Computed values

DFT (PBEsol) gives monoclinic HfTiV$_{2}$O$_{8}$ in Pm, No. 6 an electronic density of states near the Fermi level (within about 0.4 eV) of 0.226 states/eV per atom, an electron spin polarization in an energy window around E$_{F}$ of 73.89 %, a highest spin moment of any atom of 1.006 μ_B and a mixing enthalpy with respect to Pmc21 TiVO$_{4}$ and Pmc21 HfVO$_{4}$ of -0.646 meV per atom.
DFT (PBEsol) gives rock-salt InN in Fm-3m (remark: doubtful) an electronic density of states near the Fermi level (within about 0.4 eV) of 0.029 states/eV per atom.
optB86b-vdW gives rhombohedral Sn$_{3}$Ge$_{5}$ in R3, No. 146 an electronic density of states near the Fermi level (within about 0.4 eV) of 0.342 states/eV per atom.
DFT (r2SCAN) predicts that Sb3O7F in Cmmm has an electronic density of states near the Fermi level (within about 0.4 eV) of 0.044 states/eV per atom.
DFT (PBEsol) predicts that tetragonal TiWO$_{4}$ in P$\bar{4}$2$_{1}$m, No. 113 has an electronic density of states near the Fermi level (within about 0.4 eV) of 0.505 states/eV per atom.
DFT (PBE) gives the (010) MnP-type palladium monogermanide surface (3.6 Å film) an electronic density of states near the Fermi level (within about 0.4 eV) of 0.570 states/eV per atom.
PW91 predicts that an In$_{\mathrm{Sn}}$ center (site 3 of 3) in trigonal AuCu$_{5}$Sn$_{6}$ in P$\bar{3}$m1, No. 164 (16.7% In) has an electronic density of states near the Fermi level (within about 0.4 eV) of 0.361 states/eV per atom.
DFT (PBEsol) gives a neutral Ru-on-Ir antisite in NbRu2Ir in P4/mmm (32-atom cell) an electronic density of states near the Fermi level (within about 0.4 eV) of 0.909 states/eV per atom.
DFT (PBEsol) gives a F$_{\mathrm{O}}$ center in trigonal Tl$_{2}$CO in P3m1, No. 156 (1 in 9) an electronic density of states near the Fermi level (within about 0.4 eV) of 0.218 states/eV per atom.
WC gives a W$_{\mathrm{Ta}}$ center (site 2 of 2) in monoclinic Ta$_{4}$NbC$_{5}$ in C2/m, No. 12 (1 in 12) an electronic density of states near the Fermi level (within about 0.4 eV) of 0.328 states/eV per atom.
DFT (r2SCAN) predicts that a neutral Vac$_{\mathrm{V}}$ center in orthorhombic TaNbVN$_{3}$ in Amm2, No. 38 (30-atom cell) has an electronic density of states near the Fermi level (within about 0.4 eV) of 0.260 states/eV per atom.
DFT (PBEsol) predicts that a Nb$_{\mathrm{W}}$ center (site 5 of 5) in tetragonal W$_{5}$Ge$_{2}$Si$_{8}$ in I4mm, No. 107 (10% Nb) has an electronic density of states near the Fermi level (within about 0.4 eV) of 0.192 states/eV per atom.
optB88-vdW gives a Sb$_{\mathrm{Te}}$ center in hexagonal WZrS$_{2}$Te$_{2}$ in P$\bar{6}$m2, No. 187 (1 in 8) (remark: doubtful) an electronic density of states near the Fermi level (within about 0.4 eV) of 0.546 states/eV per atom.
revTPSS gives orthorhombic La$_{3}$Sc in Imm2, No. 44 an electronic density of states near the Fermi level (within about 0.4 eV) of 1.695 states/eV per atom.
DFT (PBE) predicts that orthorhombic CoNi$_{2}$Si$_{6}$ in Immm, No. 71 has an electronic density of states near the Fermi level (within about 0.4 eV) of 0.168 states/eV per atom.
DFT (PBEsol) gives a neutral Co$_{\mathrm{Cu}}$ center (next to 8 Al and 3 Co) in trigonal CoAgCu$_{2}$Al$_{6}$ in P3m1, No. 156 (30-atom cell) an electronic density of states near the Fermi level (within about 0.4 eV) of 0.245 states/eV per atom.
DFT (PBEsol) predicts that cubic AlVRe$_{2}$ in F$\bar{4}$3m, No. 216 has an electronic density of states near the Fermi level (within about 0.4 eV) of 0.894 states/eV per atom, a maximum zone-centre vibrational frequency of the computational cell of 349.4 cm^-1 and a mixing enthalpy with respect to Fm$\bar{3}$m AlRe$_{3}$ and Fm$\bar{3}$m AlV$_{3}$ of -95.60 meV per atom.
DFT (PBEsol) predicts that a Zr$_{\mathrm{Hf}}$ center in hexagonal HfMoN$_{2}$ in P$\bar{6}$m2, No. 187 (25% Zr) has an electronic density of states near the Fermi level (within about 0.4 eV) of 0.292 states/eV per atom.
DFT (r2SCAN) gives a S$_{\mathrm{Br}}$ center in hexagonal Ti$_{2}$PBr in P$\bar{6}$m2, No. 187 (25% S) (remark: doubtful: the average over energy may be far from the value at the Fermi level itself, and can even change the other way) an electronic density of states near the Fermi level (within about 0.4 eV) of 0.381 states/eV per atom.
BLYP predicts that a B$_{\mathrm{N}}$ center (site 1 of 3) in rhombohedral Hf$_{3}$TiCN$_{3}$ in R3m, No. 160 (8.33% B) has an electronic density of states near the Fermi level (within about 0.4 eV) of 0.296 states/eV per atom.
DFT (r2SCAN) gives H substituting for F in silver subfluoride (Ag2F) in P-3m1 (11.1% H) an electronic density of states near the Fermi level (within about 0.4 eV) of 0.111 states/eV per atom.
r2SCAN+SOC gives trigonal TaMoN$_{2}$ in P3, No. 143 an electronic density of states near the Fermi level (within about 0.4 eV) of 0.498 states/eV per atom.
DFT (PBEsol) predicts that a neutral Ta-on-Ti antisite in TiTaNbN3 in Pmm2 (24-atom cell) has an electronic density of states near the Fermi level (within about 0.4 eV) of 0.362 states/eV per atom.
MS2 predicts that Pt19AuHg4P4 in I4/mmm has an electronic density of states near the Fermi level (within about 0.4 eV) of 0.409 states/eV per atom.